Calculated properties

Q: What does PET-MAD-S 1.6+D3(BJ) (machine-learned potential) give for TiSn3Si4S16 (space group I-4m2) (remark: doubtful: the cell and its end members may not have kept one structure)?
A: The ΔH_mix relative to SnSiS4 (P-4m2) and TiSiS4 (P-4m2) is -2.173 meV per atom.